First-principles data

AuScSnSeS2 (space group Cmcm) was studied in r2SCAN meta-GGA, where its shear modulus equals 23.6 GPa, its Young's modulus equals 61.3 GPa, its Poisson ratio equals 0.30, its density equals 5.98 g/cm³, its hydrostatic bulk modulus equals 47.2 GPa and its universal anisotropy index equals 2.2.
Zr4Mo3 (space group P6/mmm) was studied in r2SCAN meta-GGA, where its shear modulus equals 41.4 GPa, its Young's modulus equals 114 GPa, its Poisson ratio equals 0.37, its density equals 7.90 g/cm³, its hydrostatic bulk modulus equals 146 GPa and its universal anisotropy index equals 0.37.
L12 ZrRh3 was studied in r2SCAN meta-GGA, where its shear modulus equals 121 GPa, its Young's modulus equals 308 GPa, its Poisson ratio equals 0.28, its density equals 10.9 g/cm³, its hydrostatic bulk modulus equals 230 GPa and its universal anisotropy index equals 0.39.
Ca2LaAu2 (space group P4/mbm) was studied in r2SCAN meta-GGA, where its shear modulus equals 18.3 GPa, its Young's modulus equals 48.9 GPa, its Poisson ratio equals 0.33, its density equals 7.28 g/cm³, its hydrostatic bulk modulus equals 47.5 GPa and its universal anisotropy index equals 0.39.
Pd5AgS (space group P4/mmm) was studied in r2SCAN meta-GGA, where its shear modulus equals 40.6 GPa, its Young's modulus equals 112 GPa, its Poisson ratio equals 0.38, its density equals 10.3 g/cm³, its hydrostatic bulk modulus equals 155 GPa and its universal anisotropy index equals 1.1.
Within r2SCAN meta-GGA, ZnBeO2 (space group I-42d) is found to have a shear modulus of 88.5 GPa, a Young's modulus of 229 GPa, a Poisson ratio of 0.29, a density of 4.93 g/cm³, a hydrostatic bulk modulus of 181 GPa and a universal anisotropy index of 1.0.
Within r2SCAN meta-GGA, Na2SrGeS4 (space group R3c) is found to have a shear modulus of 18.2 GPa, a Young's modulus of 46.0 GPa, a Poisson ratio of 0.26, a density of 2.96 g/cm³, a hydrostatic bulk modulus of 32.1 GPa and a universal anisotropy index of 0.18. When it is measured, the density is 2.998 g/cm³ (trigonal, calculated from X-ray cell).
YFe3Si2 (space group P63/mmc) was studied in r2SCAN meta-GGA, where its shear modulus equals 78.2 GPa, its Young's modulus equals 194 GPa, its Poisson ratio equals 0.24, its density equals 5.78 g/cm³, its hydrostatic bulk modulus equals 121 GPa and its universal anisotropy index equals 0.17.